Task: estimate the RPBE//r²SCAN+rVV10 result for the reaction O-H* + Ti(NMe2)4 → O-Ti(NMe2)3* + HNMe2 (first ligand exchange) on amorphous Ta2O5 with an areal OH density of 4.7 groups/nm² (1.27 nm² cell) (remark: not checked against measurements; one patch of a glass that a learned potential made).
Answer: adsorption energy of the reactant before it reacts (negative values mean binding) 1.47 eV, reaction energy after desorption of the gaseous product, relative to the separated reactants -0.96 eV, ΔE_rxn from the separated reactants to the separated products, at the most favourable site found -0.08 eV, energy of reaction from isolated reactants to adsorbed products, before any product desorbs -0.64 eV and energy needed to release the adsorbed product into the gas phase -0.32 eV

Q: What does r²SCAN+rVV10 give for the etch step (*Ge)SiF3 + F2(g) → *GeF + SiF4(g) (F2 breaking the last Si-Ge back bond; once the site has reacted with 2 F2; Ge in place of three of the site's Si neighbours) on Si(100)-(2×1), with one F on each dimer atom (1.18 nm² cell) (remark: not checked against measurements)?
A: The ΔE_ads before reaction (negative if bound) is -0.14 eV and the ΔEr from isolated reactants to desorbed products is -6.82 eV.